Calculated properties

Compound & Method & Remark & Result \\
\hline
Ag monomer on Rh(100) & PBEsol & the same calculation in r2SCAN+rVV10 missed its lab check on barriers & hopping diffusion barrier E_hop along the lowest-barrier direction 0.506 eV \\
Ta/Cu(100) (single adatom, 1.5% biaxial tensile strain) & PBEsol & not checked against measurements; functionals disagree on its spin & hopping diffusion barrier E_hop along the lowest-barrier direction 0.810 eV; E_a for exchange with a surface atom 0.357 eV \\
Sb monomer on Ta(100) & r²SCAN+rVV10 & this method missed its lab check on barriers & hopping diffusion barrier E_hop along the lowest-barrier direction 2.051 eV \\
single Bi adatom on Cl-terminated Si(111) (one Cl per surface Si atom) & PBEsol & the same calculation in r2SCAN+rVV10 missed its lab check on barriers; a barrier under about 0.01 eV isn't resolved; the adatom is metastable, as it's lower once it enters or rearranges the surface & hopping diffusion barrier E_hop along the lowest-barrier direction 0.008 eV \\